DFT results

PBEsol predicts that the (11-20) ordered GaP0.5As0.25Sb0.25 surface [R3m, #160] (10.0 Å film) has a computed minimum vertical band gap of 0.823 eV. r²SCAN gives the (010) HfNbN2 surface [C2/m, #12] (6.1 Å film) (remark: doubtful: it includes the strain energy of another functional's geometry) a surface energy σ of 2.51 J/m^2. MACE-MPA-0 (machine-learned potential) predicts that NbTiO4 [Cmmm, #65] has a cell volume per atom of 11.5 Å³/atom. PET-OMat-S (machine-learned potential) gives the (11-20) In3P2As surface [P3m1, #156] (8.4 Å film) a surface energy σ of 0.51 J/m^2. rev-vdW-DF2 gives a sheet of ordered W0.5Mo0.5Te2 [Pmn2_1, #31] (1 layer) a cleavage energy E_cl of 0.36 J/m^2. MACE-MPA-0 (machine-learned potential) gives Ge3SiO8 [C2] a ΔE_f of -2.08 eV/atom. PBE predicts that the (111) PdRu3 surface [Pm-3m, #221] (17.5 Å film) has a computed band gap of 0.00 eV. LDA gives the Al_Ga^× defect in ordered Ga0.5Al1.5O3 [R3, #146] (40-atom cell, from the pure elements) a formation energy E_f of -3.08 eV. PBE predicts that TiSnSi2O8 [Pm, #6] has a density ρ of 4.949 g/cc, an average nearest-neighbor distance of 1.863 Å, a lattice parameter a of 4.454 Å, a unit cell dimension b of 2.907 Å, a c of 9.090 Å and a cell angle beta (conventional cell) of 90.07 degrees. rev-vdW-DF2 predicts that ordered Hf0.5Zr0.5S1.5Se0.5 [Pm, #6] (remark: doubtful: it includes the strain energy of another functional's geometry) has a ΔE_f of -1.68 eV/atom. r²SCAN+rVV10 gives the (001) Ni3Ga4 surface [C2/m, #12] (13.7 Å film) an electronic density of states near the Fermi level (within about 0.2 eV) of 0.465 states/eV per atom. HSE06 predicts that a sheet of ordered W0.5Mo0.5Se2 has a computed band gap of 2.05 eV. PBE+D3(BJ) gives ordered Mg0.2Cd0.8O [Cm, #8] (remark: doubtful: it includes the strain energy of another functional's geometry) a ΔE_f of -1.31 eV/atom. HSE06+D3(BJ) gives a sheet of stannic sulfide (SnS2) an ionization energy of 7.43 eV. LDA predicts that the V_Ti^× defect (site 2 of 2) in Pb3Ti2SnO9 [P4mm, #99] (30-atom cell) (remark: doubtful) has a M_tot per cell of 0.000 μ_B. GLLB-SC predicts that ordered In0.5Ga0.5Se0.5Te0.5 [Cm, #8] has an electron effective mass m* of 0.14 m0. PBE predicts that the (010) BaAu2PbO4 surface [C2/m, #12] (7.6 Å film) has an average nearest-neighbor distance of 2.090 Å, a geometric slab thickness excluding atomic radii of 5.962 Å and a closest atom–atom distance of 1.964 Å. PBE predicts that the Ge_B defect in CdB2ZrO6 [R-3, #148] (1 in 8) has a M_tot per cell of 1 μ_B and a maximum spin magnetic moment on a single atom of 0.323 μ_B. PBE predicts that the V_Al^× defect in YInAlN3 [P3m1, #156] (24-atom cell) (remark: doubtful: the moment doesn't fit the electron count, so bands are partly filled on this k-mesh) has a M_tot per cell of 1.489 μ_B and a maximum spin magnetic moment on a single atom of 0.321 μ_B. PBE+D3(BJ) predicts that the (11-20) Sn2CGe surface [R3m, #160] (7.8 Å film) has an ionization energy of 4.22 eV. PBE predicts that the S_C defect in columbium carbide (NbC) [I4/mmm, #139] (under +1.6% of biaxial strain in the (001) plane, 6.25% S) has an electronic density of states near the Fermi level (within about 0.4 eV) of 0.339 states/eV per atom. SevenNet-0+D3(BJ) (machine-learned potential) predicts that a sheet of indium(II) telluride (InTe) [P-6m2, #187] (2 layers) has a cleavage energy E_cl of 0.34 J/m^2. PBE gives the Li_i^× defect in yttrium sesquioxide (Y2O3) [R-3c, #167] (30-atom cell, Y-rich) (remark: doubtful: it includes the strain energy of another functional's geometry) a formation energy E_f of 2.20 eV. LDA predicts that a sheet of GeSb2Se4 [R3m, #160] (1 layer) (remark: doubtful: the gap is so narrow that the bands may be crossed or inverted) has a computed band gap of 0.10 eV. PBE predicts that the (100) PdAu surface [P4/nmm, #129] (4.3 Å film) has a vacuum work function of 4.95 eV. MACE-MPA-0 (machine-learned potential) gives AlFe2Co3 [P-3m1] a VRH shear modulus G of 106.0 GPa, a Hill-averaged Young's modulus of 271.9 GPa, a maximum phonon frequency at Γ (simulation cell) of 346.8 1/cm and an excess enthalpy over a mechanical mixture of Pm-3m FeCo and Pm-3m AlCo of 1.724 meV atom⁻¹. PBE+D3(BJ) predicts that the Si_C^× defect (site 2 of 3) in Ge2Si3C3Sn2 [P3m1, #156] (30-atom cell) has an electronic density of states near the Fermi level (within about 0.4 eV) of 0.090 states/eV per atom. PBE predicts that the Cu_Sn defect in beta-stannous telluride (1 in 16) (remark: doubtful: the cells may differ in a second way, such as a distortion that only some of them made, so their differences needn't come from the stated change) has a substitution energy of 0.47 eV. PBEsol predicts that a (110) film of HfZrZn (about 9 Å thick, with Ag for the outermost Zn) has an average nearest-neighbor distance of 2.836 Å, a vertical distance between the top and bottom atoms of 6.855 Å and a distance from a substituted site to the nearest host atom in the film of 2.811 Å. LAK gives the (001) surface of LiAlO2 [P41212] (4.7 Å film) (remark: doubtful: it includes the strain energy of another functional's geometry) a surface energy σ of 1.82 J/m^2. optB88-vdW gives Sc3Al2N5 [I4/mmm] (remark: doubtful: it includes the strain energy of another functional's geometry) a ΔE_f of -1.98 eV/atom. PBE gives a (001) film of indium monoarsenide (InAs) (about 14 Å thick) a computed band gap of 0.00 eV.